Calculated properties

With HISS + transition-state theory with a kT/h prefactor, we obtain for an ordinary Zr-O bond near the o-phase Hf₀.₅Zr₀.₅O₂(100)/a-SiO₂ interface (0.6 Å into the orthorhombic Hf0.5Zr0.5O2 from interface 1, total charge 0, reaction: Zr-O + H2O → Zr-OH + H-O) (remark: one path at one site in one model; a route with other bond changes is lower; not checked against measurements) a log10(k_f/s⁻¹) with zero-point energy correction at 125 °C of 10.6, a log10(k_f/s⁻¹) with zero-point energy correction at 400 °C of 11.7, a decadic logarithm of the ZPVE-corrected rate constant of the reverse reaction in s⁻¹ at 125 °C of 4.3 and a decadic logarithm of the ZPVE-corrected rate constant of the reverse reaction in s⁻¹ at 400 °C of 8.0.
Calculations on the reaction of [MoOF(OH)₃(H₂O)]⁻ with HF in water to give [MoOF₂(OH)₂]⁻ and 2 H₂O with LC-ωPBE-D3(BJ)/SMD//B3LYP-D4 with no outer waters (remark: not checked against measurements, and ωB97M-V/SMD's mean absolute error on binding constants is 9.3 log units) yield a log K_eq at 25 °C of 10.9.
With harmonic transition-state theory on rev-vdW-DF2, we obtain for the reaction SiHCH3* → CH3* + SiH* on Si-terminated Mo5Si3(110) (remark: this method missed its lab check on barriers) a log10 of the forward rate coefficient in s⁻¹ at 200 °C of -3.7, a log10 of the forward rate coefficient in s⁻¹ at 300 °C of -0.9, a log10 of the forward rate coefficient in s⁻¹ at 400 °C of 1.0 and a log10 k_b (s⁻¹ per site, unit coverages) at 300 °C of 1.4.
With optB88-vdW on rev-vdW-DF2 geometries, we obtain for an ordered monolayer of the phosphonic acid C11H23O3P (R-PO(OH)2 → RPO3H* + ½ H2, R = undec-10-enyl) on clean Ir(111) (surface density 4.49 molecules per nm², 2 in each cell) (remark: this kind of calculation missed its lab check; such changes were mostly too negative; noisy by about 0.05 eV) a work function change upon coating of -2.32 eV.
With DFT (PBEsol), we obtain for C diffusion along the Σ5 (210)[001] symmetric tilt grain boundary in fcc Au (remark: the same calculation in r2SCAN missed its lab check) a segregation energy relative to the most stable site in bulk Au (negative = favourable) of -0.84 eV.
With optB88-vdW//rev-vdW-DF2, we obtain for adsorbed BH₃ → adsorbed BH₂ + adsorbed H on Ru(101̄5) bearing 2.4 Me-amd ligands per nm² (1.69 nm² cell, Me-amd: N,N'-dimethylacetamidinate) (remark: the same calculation in rev-vdW-DF2 missed its lab check on clean surfaces' barriers; the clean surface's cell may differ in width) a change in apparent activation energy relative to the clean surface, both measured from the gas phase of 0.22 eV.
Calculations on an O atom (of a hydroxyl; neighbours Ga at 1.93 Å (which has 5 O), Zn at 2.18 Å (5 O), Zn at 2.24 Å (5 O); H at 0.971 Å; 0.97 Å from the defect) at interstitial H (charge +1; as a hydroxyl; nearest metals Ga at 2.3 Å, Zn at 2.6 Å, Zn at 2.6 Å, Ga at 3.0 Å and Zn at 3.3 Å) in a-GaZnO (Ga:Zn = 2:1) with r²SCAN ΔSCF (remark: a learned potential made the glass; without the cell's charged background, about 0.2 eV higher per unit of positive charge) yield an O 1s XPS binding energy shift vs. the mean over O atoms in the defect-free film of 1.64 eV.
With r²SCAN+rVV10//rev-vdW-DF2, we obtain for the reaction Ni(CH2CHCH2)(Cp)* → Ni(CH2CCH2)(Cp)* + H* on Si-terminated NiSi2(111) precovered with 7.8 Cl per nm² (simulation cell of 1.15 nm² in the surface plane) (remark: the same calculation in rev-vdW-DF2 missed its lab check on clean surfaces' barriers; the surface itself rearranges; the layer rearranges into a higher form than its reference, and a lower one may exist; it binds differently on the clean surface; the clean surface's value is doubtful) a change in apparent activation energy relative to the clean surface, both measured from the gas phase of 3.18 eV.
Calculations on the reaction Mo(PhEt)2* → Mo(PhEt)* + PhEt* on Mo(110) precovered with 1.1 PhEt per nm² (1.75 nm² cell, PhEt: ethylbenzene) with optB88-vdW//rev-vdW-DF2 (remark: the same calculation in rev-vdW-DF2 missed its lab check on clean surfaces' barriers; only an estimate, as no saddle converged) yield an energy barrier for the surface reaction from the adsorbed initial state of 1.08 eV.
With CCSD(T)//ωB97X-D3(BJ), we obtain for the CHF₂CF₂CHF + F⁻ channel of DEA to gaseous CHF₂CF₂CHF₂ (parent molecule: 1,1,2,2,3,3-hexafluoropropane) (remark: not checked against measurements) a thermodynamic threshold (T = 0 K) of 1.67 eV.
Calculations on an O atom (bonded to 4 In; 2.79 Å from the defect) at an O vacancy holding one H (charge +1; as H on metal; the missing O was bonded to 2 In, 1 Ga and 1 Zn; nearest metals Zn at 2.0 Å, In at 2.2 Å, In at 2.3 Å, Ga at 2.5 Å and In at 3.3 Å) in non-crystalline In–Ga–Zn oxide with [In]:[Ga]:[Zn] = 1:2:1 with r2SCAN meta-GGA (remark: such values missed their lab check; a learned potential made the glass) yield a NQCC C_Q for ¹⁷O of -1.68 MHz and an electric-field-gradient (EFG) asymmetry η of 0.03.
Calculations on the gas-phase abstraction Pt(CH3)2(cod) + NH2 → Pt(cyclo[CH2CH2CHCHCH2CHCHCH])(CH3)2 + NH3 (cod: 1,5-cyclooctadiene) with ωB97M-V//ωB97X-D3(BJ) (remark: this method missed its lab check on transition metals' reaction enthalpies) yield a molar reaction enthalpy Δ_rH at T = 298 K of -73.3 kJ/mol, a reaction Gibbs energy Δ_rG at 100 °C and 1 bar of -78.4 kJ/mol, a reaction Gibbs energy Δ_rG at 200 °C and 1 bar of -79.7 kJ/mol, a reaction Gibbs energy Δ_rG at 300 °C and 1 bar of -81.1 kJ/mol and a reaction Gibbs energy Δ_rG at 400 °C and 1 bar of -82.6 kJ/mol.